{"compound": "amorphous GaZnO_x (Ga/Zn = 5/1)", "system": "Ga atom (bonded to 4 O at 1.80 to 1.93 Å), defect-free, quenched sample 7", "method": "r2SCAN with semicore states", "remark": "such values missed their lab check; a learned potential made the glass", "C_Q(⁷¹Ga) [MHz]": -21.1}
{"compound": "α-AlF3(01-12) with one added AlF3 unit", "system": "ligand transfer F* + GeCl4 → Cl* + GeFCl3, which hands Cl to the added Al atom (originally bonded to 5 F), 1.92 nm² cell", "method": "RPBE//r2SCAN+rVV10", "remark": "not checked against measurements", "E_ads of the reactant prior to reaction (more negative = stronger binding) [eV]": 0.36, "reaction energy to the adsorbed products, referenced to the separated reactants, excluding desorption [eV]": 0.73, "ΔEr between separated reactants and separated products, surface in its lowest-lying structure found [eV]": 0.40}
{"compound": "4H-silicon carbide", "space_group": "#186", "system": "O-Ti pair (OC–TiSi), 4H polytype, charge +2, on the C site with 4 Si at 1.88 to 1.90 Å and the Si site with 4 C at 1.88 to 1.89 Å, atom: Ti with 3 C at 1.97 to 2.01 Å and 1 O at 2.05 Å, part of the defect", "method": "r2SCAN ΔSCF", "remark": "such values missed their lab check, which had only other elements", "Ti 2p XPS chemical shift vs. Ti on the Si site (q = 0) [eV]": 1.41, "initial-state contribution to the Ti 2p core-level shift relative to substitutional Ti on the Si site in charge state 0 [eV]": 1.55, "final-state relaxation contribution to the Ti 2p BE shift (reference: Ti on the Si sublattice at charge 0) [eV]": -0.14}
{"compound": "non-crystalline In–Ga–Zn oxide with [In]:[Ga]:[Zn] = 1:1:4", "system": "Ga atom (bonded to 4 O; 3.83 Å from the defect) at an O vacancy with one H 4.2 Å away (charge -1; as H on metal; the missing O was bonded to 4 Zn; the metals nearest to the vacant site are Zn at 1.5 Å, Zn at 1.7 Å, In at 2.1 Å, Zn at 2.7 Å and Zn at 3.3 Å)", "method": "HSE06 on r2SCAN geometries", "remark": "such values missed their lab check; a learned potential made the glass; it may ionize in a larger cell; metals trap two of the electrons, and in HSE06 such forms are almost never as stable as charge +1", "C_Q(⁷¹Ga) [MHz]": -14.9}
{"compound": "aqueous Ge–N bond cleavage by H2O in GeF3-NHGe(OH)3 (oxidized Ge nitride surface cluster)", "system": "3 further explicit waters, in pure water, associative path", "method": "ωB97M-V/SMD//B3LYP-D4", "remark": "this method missed its lab check", "ΔG(separated reactants → reactant complex) at 25 °C [kJ/mol]": 11.3, "Gibbs energy change from the separated reactants to the first intermediate (adduct) at 25 °C [kJ/mol]": -15.7, "ΔG of the second intermediate vs. separated reactants (adduct, 25 °C) [kJ/mol]": -24.4, "Gibbs free energy of TS3 (H transfer) relative to the separated reactants at 25 °C [kJ/mol]": -18.6, "relative Gibbs energy of intermediate 3 (adduct, 25 °C, separated reactants = 0) [kJ/mol]": -35.0, "free energy of the fourth transition state (forming the Ge–O bond) with respect to the isolated reactants at 25 °C [kJ/mol]": -23.1}
{"compound": "monoclinic HfO2", "space_group": "P21/c", "system": "Lu on Hf's site next to Zr on Hf's site, charge +1, spin 1, about C1 symmetry, nucleus: Zr with 7 O at 2.07 to 2.18 Å, part of the defect, 3.69 Å from the atom with the most spin", "method": "r2SCAN on HSE06 geometries", "remark": "the isotropic part is numerically unsure by about 3 MHz; the isotropic part lacks core polarization; in a test radical the isotropic part was over 25% off the all-electron value", "isotropic hyperfine parameter a for zirconium-91 [MHz]": 5.47}
{"compound": "HfZrO4 (HZO)", "space_group": "#7", "system": "Al-Al pair (AlZr–AlZr), polar orthorhombic phase, Hf and Zr in alternate (001) planes, charge -1, spin 1/2, about C1 symmetry, nucleus: Zr with 7 O at 2.04 to 2.32 Å, 3.55 Å from the atom with the most spin", "method": "r2SCAN on HSE06 geometries", "remark": "this charge is never the stable one; the isotropic part is numerically unsure by about 3 MHz; the isotropic part lacks core polarization; in a test radical the isotropic part was over 25% off the all-electron value", "isotropic hyperfine parameter a for zirconium-91 [MHz]": 4.83}
{"compound": "Ti2AlC (titanium aluminum carbide)", "space_group": "#194", "system": "Au interstitial migration", "method": "RPBE on r2SCAN geometries", "remark": "not checked against measurements", "activation energy for migration within the (001) plane [eV]": 0.25, "upper-bound activation energy for migration in three dimensions [eV]": 8.21, "dissolution energy of Au at the rate-limiting saddle point (reference: bulk gold) [eV]": 0.50}
{"compound": "polar Pca2₁ phase of Hf0.5Zr0.5O2 with 12.5 cat.% Sc and 6.25 cat.% Mo", "system": "stress-free, one quasi-random Hf13Zr13Sc4Mo2O64 cell, uniform polarization reversal with the polar and spacer layers swapping roles", "method": "r2SCAN+rVV10", "remark": "not checked against measurements", "energy offset of the reversed-polarization state from the starting state, without dopant migration [meV per formula unit]": 0.4, "Psp (half the switching charge along c) [μC/cm2]": 48.3}
{"compound": "a bilayer of α-In2Se3-type In2Te3 (fourfold side down) on α-In2Se3-type In2Te3 (fourfold side up) in AcBbA BcCaB stacking", "system": "sites lettered from the bottom, anions in capitals", "method": "rev-vdW-DF2", "remark": "not checked against measurements; a layer's own planes slip at some shifts, so it may keep its form only by symmetry", "potential step ΔV (upper minus lower vacuum) [mV]": -43.3, "frequency of the shearing vibration between rigid layers [1/cm]": 11.1, "rigid-layer breathing mode frequency [1/cm]": 18.1, "avg. ESP at upper-layer atoms minus avg. ESP at lower-layer atoms [mV]": -44.5}
{"compound": "amorphous InZnO_x (In/Zn = 2/1)", "system": "96 O atoms, defect-free, quenched sample 4", "method": "r2SCAN with semicore states", "remark": "such values missed their lab check; a learned potential made the glass", "mean absolute ¹⁷O NQCC (C_Q) over all O nuclei [MHz]": 2.76, "⟨abs(C_Q)⟩ of ¹⁷O over the 24 sites with 3 metal–O bonds each [MHz]": 4.32, "⟨abs(C_Q)⟩ of ¹⁷O over the 68 sites with 4 metal–O bonds each [MHz]": 2.26, "⟨abs(C_Q)⟩ of ¹⁷O over the 4 sites with 5 metal–O bonds each [MHz]": 1.77}
{"compound": "N on O's site near the interface of SiO2 on Si(001)", "system": "5.5 Å into the amorphous SiO2 from interface 2, at a site bonded to 2 Si, Fermi level at the VBM of Si, against N2 molecules and O2 molecules", "method": "r2SCAN", "remark": "one site in one model; not checked against measurements", "defect formation energy E_f for q = 0 [eV]": 5.25, "defect formation energy E_f for q = -1 [eV]": 5.09}
{"compound": "β-Si3N4(0001) with 6.0 NH2 and 6.0 NH per nm²", "system": "band of the symmetric N-H stretch of weakly hydrogen-bonded NH2 bonded to Si (2 modes per cell) at the reacting site after the step Ru(dmbd)(CO)3 → Ru(dmbd)(CO)2* + CO (dmbd = 2,3-dimethylbutadiene), 1.5 nm² cell", "method": "r2SCAN+rVV10", "remark": "not checked against measurements; the product may have lower forms", "surface-normal component of the infrared intensity per cell [km/mol]": 15}
{"compound": "second transition state in the aqueous cleavage of the Si-O bond of SiF3-OAl(OH)3⁻ (a cluster model of a silicate of Al) by HF", "system": "3 further explicit waters, etchant at 1 mol/L, associative path; at this point: 2 H transfers", "method": "B3LYP-D4/C-PCM", "interatomic distance r(Si-O) for the bond to the departing group [angstrom]": 1.661, "magnitude of the imaginary vibrational frequency [1/cm]": 388}
{"compound": "bare GaN(10-10)", "system": "C atom (in C4H10AlO; bonded to 3 H and C; one of 2 alike) of reacted AlMe2(OiPr) (split into C4H10AlO (on Ga and N) and CH3 (on Ga)), coverage 1.01 per nm²", "method": "HSE06 ΔSCF on r2SCAN+rVV10 geometries", "remark": "its lab check passed, but had no case like this; other products may be lower", "C 1s BE (vs. E_vac of the adsorbate-free surface, one-point calibration to experiment) [eV]": 289.69}
{"compound": "slab of Pca2_1 Hf0.5Zr0.5O2(001) in contact on both sides with the Si face of short-circuited CoSi2(001) electrodes", "system": "8 cation planes thick, ordered alloy, fluorite-type CoSi2 strained to fit the film, abrupt single-domain model, polarization counted from cubic fluorite, with 1/2 O removed and 1/2 F added for each outermost cation at its top interface, polarized toward the top interface", "method": "r2SCAN+rVV10", "remark": "not checked against measurements; the electrode is strained by up to 5.1%", "Pz(mid-film structure) − Pz(cubic fluorite) at zero field [μC/cm2]": 57.5, "mid-film electric displacement [μC/cm2]": 58.2, "perpendicular strain ε⊥ at the centre of the film, measured from bulk with the same in-plane lattice [%]": -0.2}
{"compound": "single Al atom adsorbed on Ru(0001) at a biaxial strain of −1.5%", "method": "RPBE", "remark": "not checked against measurements", "minimum activation energy for surface diffusion by hopping [eV]": 0.145}
{"compound": "polar orthorhombic (Pca21) ZrO2 with Al on 6.25% of the cation sites and Ta on 6.25% of the cation sites", "system": "(001) film at -2% biaxial strain, one quasi-random Zr28Al2Ta2O64 cell, uniform polarization reversal with the polar and spacer layers swapping roles", "method": "LDA", "remark": "not checked against measurements", "activation barrier for ferroelectric switching [meV per formula unit]": 38.4, "energy offset of the reversed-polarization state from the starting state, without dopant migration [meV per formula unit]": 9.0, "Psp (half the switching charge along c) [μC/cm2]": 57.7}
{"compound": "silicon (100) surface in the 2×1 reconstruction with one hydrogen atom at each end of every dimer", "system": "etch step (*Si)2(*SiH)Si• + SF6(g) → (*Si)2(*SiH)SiF + SF5(g) (the dangling bond taking F from SF6), 1.18 nm² cell", "method": "r2SCAN+rVV10", "remark": "its k-points omit Γ, so the gap may be too wide", "lowest unoccupied energy level of the slab relative to vacuum after the reaction step and removal of any gaseous product [eV]": -3.79}
{"compound": "Ca at the Σ3 (111)[1-10] symmetric tilt grain boundary of bcc Mo", "system": "one solute atom per 0.69 nm²", "method": "RPBE", "remark": "the same calculation in r2SCAN missed its lab check", "segregation energy at the most stable site, relative to a substitutional site in bulk Mo (negative = favorable segregation) [eV]": -1.19}
{"compound": "Mn adatom on Pd(111)", "method": "RPBE", "remark": "the same calculation in r2SCAN+rVV10 missed its lab check on barriers; the slab's magnetism may be an artefact", "minimum activation energy for surface diffusion by hopping [eV]": 0.106}
{"compound": "amorphous InZnO_x (In/Zn = 1/2)", "system": "O atom (neighbours Zn at 2.00 Å (which has 3 O), In at 2.14 Å (5 O), In at 2.22 Å (5 O), Zn at 2.23 Å (5 O), Zn at 2.24 Å (5 O); 2.85 Å from the defect) at an O vacancy with one H 2.7 Å away (charge 0; as H on metal; the missing O was bonded to 1 In and 3 Zn; the metals nearest to the vacant site are Zn at 1.8 Å, Zn at 1.9 Å, Zn at 1.9 Å, In at 2.6 Å and In at 2.9 Å)", "method": "HSE06 on r2SCAN geometries", "remark": "not checked against measurements; a learned potential made the glass; it may ionize in a larger cell; this form is never the stable one in HSE06", "contact hyperfine parameter for O-17 [MHz]": -39.0, "oxygen-17 principal hyperfine parameter A of smallest magnitude [MHz]": -30.9, "principal ¹⁷O hyperfine coupling constant of intermediate magnitude [MHz]": -31.1, "largest-magnitude ¹⁷O A-tensor principal component [MHz]": -55.1}
{"compound": "pristine (101) facet of anatase TiO2", "system": "O atom (bonded to C and Si, and to Ti of the surface) of intact adsorbed SiMe3(OMe), coverage 0.86 per nm²", "method": "r2SCAN+rVV10", "O–C bond length [angstrom]": 1.45, "O–Si bond length [angstrom]": 1.71, "O–Ti bond length to the surface [angstrom]": 2.27, "Δz above the uppermost heavy atom of the adsorbate-free surface [angstrom]": 1.4}
{"compound": "calcium impurity at the CSL Σ3 (111)[1-10] symmetric tilt boundary in face-centred cubic copper", "system": "one solute atom per 0.66 nm²", "method": "RPBE", "remark": "only its sign in r2SCAN was checked against measurements", "free-surface minus interface segregation energy per solute atom (Rice-Wang, negative = embrittling), with the most stable site on either fracture surface [eV]": -1.95}
{"compound": "gas-phase abstraction ScCp2Cl + SiH3 → ScCp2 + SiH3Cl", "method": "ωB97X-D3(BJ)", "d(Sc-Cl) for the reacting bond of reactant 1 [angstrom]": 2.37, "Mayer bond order (MBO) of the reactive Sc–Cl bond in the first reactant": 1.00, "atomic charge of Sc in the first reactant from Hirshfeld population analysis [e]": 0.44}
{"compound": "wurtzite CdS", "space_group": "P63mc", "system": "K on Cd's site", "method": "r2SCAN+rVV10 with HSE06 band edges + a polaron self-interaction correction", "remark": "a charge may not be stable; this method missed its lab check on levels", "ZPL energy for electron capture by the 0 charge state [eV]": 1.58, "dFC (electron capture, initial charge state 0) [eV]": 0.37, "mean phonon energy ħω for electron capture at q = 0 [meV]": 22, "lower-bound Huang-Rhys factor for capture of an electron by the defect with charge 0": 17.0, "classical barrier for nonradiative electron capture in the 0 charge state [eV]": 0.98, "emission bandwidth at room temperature for electron capture by a center of charge 0 [eV]": 0.34}
{"compound": "amorphous In-Ga-Zn oxide (In:Ga:Zn = 2:3:1)", "system": "O atom (bonded to 2 In and 2 Ga; to 3 In and 1 Ga without the defect; 2.98 Å from the defect) at an O vacancy with one H 2.9 Å away (charge -1; as H on metal; the missing O was bonded to 2 In and 2 Ga; the metals nearest to the vacant site are Zn at 0.9 Å, In at 2.2 Å, In at 2.4 Å, Ga at 2.6 Å and Zn at 3.4 Å)", "method": "HSE06 on r2SCAN geometries", "remark": "such values missed their lab check; a learned potential made the glass; metals trap two of the electrons, and in HSE06 such forms are almost never as stable as charge +1", "electric quadrupole coupling constant C_Q of the O-17 nucleus [MHz]": 2.82}
{"compound": "amorphous In2O3 (a-In2O3)", "system": "O atom (bonded to 4 In; 3.36 Å from the defect) (the higher in coupling of 2 such) at an O vacancy with one H 2.1 Å away (charge -1; as H on metal; the missing O was bonded to 3 In; the metals nearest to the vacant site are In at 1.6 Å, In at 1.8 Å, In at 2.1 Å, In at 3.6 Å and In at 3.8 Å)", "method": "r2SCAN", "remark": "such values missed their lab check; a learned potential made the glass; it may ionize in a larger cell; metals trap two of the electrons, and in HSE06 such forms are almost never as stable as charge +1", "electric quadrupole coupling constant C_Q of the O-17 nucleus [MHz]": -0.91, "EFG asymmetry parameter η": 0.83}
{"compound": "the reaction CH2C* + O* → CHC* + OH* on Rh(100)", "method": "harmonic transition-state theory on rev-vdW-DF2", "remark": "this method missed its lab check on barriers", "log10 of the forward rate constant in site⁻¹ s⁻¹ at 200 °C and unit coverages": 4.8, "log10 of the forward rate constant in site⁻¹ s⁻¹ at 300 °C and unit coverages": 6.2, "log10 of the forward rate constant in site⁻¹ s⁻¹ at 400 °C and unit coverages": 7.2, "log10 of the reverse rate coefficient in s⁻¹ per surface site at 300 °C, for unit coverages of the reacting species": 4.7}
{"compound": "sphalerite zinc selenide", "system": "Sc dopant on a Zn site (ScZn), in its lowest form at each charge", "method": "HSE06", "remark": "not checked against measurements", "ΔEf (q = +1, EF = E_VBM) at a hydrostatic volume change ΔV/V0 = -1.5% [meV]": 84, "ΔEf (q = +1, EF = E_VBM) at a hydrostatic volume change ΔV/V0 = +1.5% [meV]": -81, "E_form(ε_biax = -2%) − E_form(ε_biax = 0), (001) plane, q = +1, EF = EV [meV]": 146, "E_form(ε_biax = +2%) − E_form(ε_biax = 0), (001) plane, q = +1, EF = EV [meV]": -2, "ΔEf (q = +1, EF = E_VBM) at -1% strain under uniaxial stress along [110] [meV]": 67, "ΔEf (q = +1, EF = E_VBM) at +1% strain under uniaxial stress along [110] [meV]": 1}
{"compound": "one H atom captured in an O vacancy in a-InSnZnO_x (In:Sn:Zn = 4:1:1)", "system": "mean over sites", "method": "r2SCAN", "remark": "a learned potential made the glass; not checked against measurements; in r2SCAN it would probably ionise first at some sites", "smallest activation energy for an elementary H jump between metal cations, charge state +1 [eV]": 1.49, "lowest single-hop barrier from metal-bound H to hydroxyl, charge state +1 [eV]": 0.93}
{"compound": "the aqueous cleavage of the Si-O bond of Si(OH)2F-OSiH3 (a cluster model of SiO2) by H3PO4", "system": "no further explicit waters, etchant at 1 mol/L, associative path", "method": "LC-ωPBE-D3(BJ)/SMD//B3LYP-D4", "remark": "this method missed its lab check", "effective activation Gibbs energy at 25 °C (maximum rise above the lowest preceding minimum, reactants included) [kJ/mol]": 55.7, "log10 of the Eyring rate constant per bond (s⁻¹) at 25 °C and 1 M etchant": 3.0}